Simulation summary

simple cubic bismuth by WC (remark: doubtful: it includes the strain energy of another functional's geometry) -> relative energy vs. the R-3m polymorph 36.38 meV per atom
beta-sodium azide, initially R3m by PET-OMat-S (machine-learned potential) -> relative energy vs. the R-3m polymorph 0.00 meV per atom